Task: estimate the r2SCAN ΔSCF result for tantalum at the tin position (Ta_Sn) in tetragonal rutile tin dioxide (charge +1, atom: Sn with 6 O at 2.04 to 2.12 Å, 3.2 Å from the defect) (remark: such values missed their lab check, which had only other elements).
Answer: Sn 3d core-level shift relative to the perfect crystal 0.52 eV, initial-state term of ΔEB(Sn 3d) (defective minus perfect crystal) 0.55 eV and final-state contribution to the Sn 3d core-level shift relative to the perfect crystal -0.03 eV

Q: What does PBEsol ΔSCF on r2SCAN geometries give for a tin–tin defect pair (Sn_Hf–Sn_Hf) in m-hafnium oxide (charge 0, atom: Sn with 7 O at 2.04 to 2.41 Å, part of the defect) (remark: such values missed their lab check, which had only other elements)?
A: The Sn 3d XPS chemical shift vs. Sn on the Hf site (q = 0) is -0.06 eV.

Task: estimate the HSE06 ΔSCF on r2SCAN geometries result for a tin–oxygen defect pair (Sn_Si–O_i) in α-quartz silica (charge -2, atom: Sn with 5 O at 1.95 to 2.04 Å, part of the defect) (remark: such values missed their lab check, which had only other elements).
Answer: Sn 3d XPS chemical shift vs. Sn on the Si site (q = 0) -2.74 eV

Q: What does r2SCAN ΔSCF give for fluorine at the oxygen position (F_O) in romarchite (tin monoxide) (charge +1, atom: Sn with 3 O at 2.14 to 2.23 Å and 1 F at 2.37 Å, 2.4 Å from the defect) (remark: such values missed their lab check, which had only other elements)?
A: The Sn 3d core-level shift relative to the perfect crystal is 0.39 eV, the initial-state term of ΔEB(Sn 3d) (defective minus perfect crystal) is 0.39 eV and the final-state contribution to the Sn 3d core-level shift relative to the perfect crystal is 0.00 eV.

Task: estimate the r2SCAN ΔSCF result for a sulfur–tin defect pair (S_Si–Sn_Si) in silicon (charge +2, atom: Sn with 3 Si at 2.53 Å and 1 S at 2.69 Å, part of the defect) (remark: such values missed their lab check, which had only other elements; one k-point can split like atoms by about 0.3 eV; less sure, as charge may have moved towards the hole).
Answer: Sn 3d XPS chemical shift vs. Sn on the Si site (q = 0) 1.36 eV and final-state contribution to the Sn 3d core-level shift relative to Sn on the Si site in charge state 0 0.02 eV

Task: estimate the PBEsol ΔSCF on r2SCAN geometries result for a nitrogen–tin defect pair (N_O–Sn_In) in bixbyite indium oxide (charge 0, on the In site with 6 O at 2.18 Å, atom: Sn with 1 N at 2.07 Å and 5 O at 2.12 to 2.13 Å, part of the defect) (remark: such values missed their lab check, which had only other elements).
Answer: Sn 3d XPS chemical shift vs. Sn on the In site (q = +1) -0.67 eV

Task: estimate the r2SCAN ΔSCF result for a fluorine–tin defect pair (F_N–Sn_Ga) in gallium nitride (charge +1, atom: Sn with 3 N at 2.12 Å and 1 F at 2.75 Å, part of the defect) (remark: such values missed their lab check, which had only other elements).
Answer: Sn 3d XPS chemical shift vs. Sn on the Ga site (q = +1) -1.12 eV, initial-state contribution to the Sn 3d core-level shift relative to substitutional Sn on the Ga site in charge state +1 -0.87 eV and final-state contribution to the Sn 3d core-level shift relative to Sn on the Ga site in charge state +1 -0.25 eV

Q: What does PBEsol ΔSCF on r2SCAN geometries give for an aluminum–tin defect pair (Al_Ga–Sn_In) in IGZO (space group P2/m) (Ga and Zn ordered in rows, charge +1, on the In site with 6 O at 2.17 to 2.23 Å, atom: Sn with 6 O at 2.08 to 2.14 Å, part of the defect) (remark: such values missed their lab check, which had only other elements)?
A: The Sn 3d XPS chemical shift vs. Sn on the Ga site (q = +1) is -0.29 eV.

Q: What does HSE06 ΔSCF on r2SCAN geometries give for a magnesium–tin defect pair (Mg_Zn–Sn_Zn) in zinc oxide (charge +2, atom: Sn with 4 O at 1.97 to 1.99 Å, part of the defect) (remark: such values missed their lab check, which had only other elements)?
A: The Sn 3d XPS chemical shift vs. Sn on the Zn site (q = +2) is 0.00 eV.

Q: What does PBEsol ΔSCF on r2SCAN geometries give for tin at the arsenic position (Sn_As) in gallium arsenide (charge -1, atom: Sn with 4 Ga at 2.53 to 2.54 Å, part of the defect) (remark: such values missed their lab check, which had only other elements; one k-point can split like atoms by about 0.3 eV)?
A: The Sn 3d XPS chemical shift vs. Sn on the Ga site (q = +1) is -2.20 eV.